Crystal; Space group; System; Method; Mössbauer quadrupole coupling of osmium [mm/s]; Principal EFG component V_zz at the Os site [×10²¹ V/m²]; EFG asymmetry parameter η at the Os site
BaCaOsO₆; P312, trigonal; 189Os Mössbauer spectrum; DFT-r2SCAN; -0.96; -1.35; 0.00